Simulation summary

PBEsol ΔSCF on r2SCAN geometries run on romarchite (SnO), (In_Sn–V_O) defect complex, charge +1, atom: Sn with 3 O at 2.14 to 2.17 Å, 2.3 Å from the defect (remark: such values missed their lab check, which had only other elements; less sure, as charge may have moved towards the hole) finished: change in tin 3d binding energy from its perfect-crystal value = 0.15 eV